{"compound": "B at the Ru(0001)/TiN(111) coincidence interface with N-terminated TiN", "system": "lowest-energy interstitial site, 1 solute per 1.01 nm², 16:13 surface-cell coincidence, twist 13.9°, TiN strain 0.3% and 0.3%", "method": "DFT-r2SCAN", "remark": "not checked against measurements; an idealized interface, with no sites tried inside the TiN", "E_seg vs. interstitial solute in bulk Ru (E_seg < 0: segregation favored) [eV]": -0.70}
{"compound": "single Co atom on suspended h-BN monolayer with a tetravacancy centred on one N whose 6 edge atoms are each terminated by one H", "method": "rev-vdW-DF2 on r2SCAN+rVV10 geometries", "remark": "the same calculation in r2SCAN+rVV10 missed its lab check", "binding energy at the most stable site, relative to the free atom (positive = bound) [eV]": 0.62, "transition-state energy relative to the isolated atom, for passage through the sheet [eV]": 0.05, "lowest-energy-site energy with respect to an adatom on the pristine monolayer [eV]": -0.07, "transition-state energy for passing through the sheet, relative to an adatom on the pristine sheet [eV]": 0.61}